the reaction MoHCp(CO)2* → MoH(CO)2* + (Cp)* on Mo(110) / RPBE//rev-vdW-DF2 (remark: this method puts whole depositions too far uphill) / reaction energy (each species adsorbed separately) 0.48 eV
elementary step *H2O + *O → 2 *OH over Pt(111) / r2SCAN+rVV10//rev-vdW-DF2 (remark: not checked against measurements) / reaction energy (each species adsorbed separately) 0.60 eV
NO* dissociation to N* and O* on the Si-terminated (112) surface of tetragonal MoSi2 / RPBE//rev-vdW-DF2 (remark: not checked against measurements; the surface itself rearranges) / reaction energy (each species adsorbed separately) -2.53 eV
reaction Ni(CH2CHCH2)(Cp)* + H* → Ni(Cp)* + CH3CHCH2* on Ni/Si-terminated NiSi(111) / optB88-vdW//rev-vdW-DF2 (remark: this method puts whole depositions too far uphill) / reaction energy (each species adsorbed separately) -1.96 eV